First-principles data

ordered InP$_{0.75}$Sb$_{0.25}$ [Pmm2], neutral V$_{\mathrm{Sb}}$ center, vs. pure elements, 32 atoms/cell / DFT-r2SCAN / formation energy E$_{f}$: 2.04 eV
CsBr2 [I4/mmm], (110) surface, 13.8 Å film / DFT-HSE06 / E$_{vac}$ − E$_{VBM}$: 6.28 eV
ordered In$_{0.5}$Ga$_{1.5}$NSb(11$\bar{2}$0) surface [R3m], slab thickness = 7.6 Å / DFT-r2SCAN / γ$_{surf}$: 0.05 J/m^2
Ba$_{3}$NiS$_{4}$ [R$\bar{3}$c] / DFT-PBEsol / density: 4.559 g/cc / mean nearest-neighbour distance: 2.639 Å / a: 8.949 Å / lattice constant c: 18.87 Å / mean S NN distance: 2.387 Å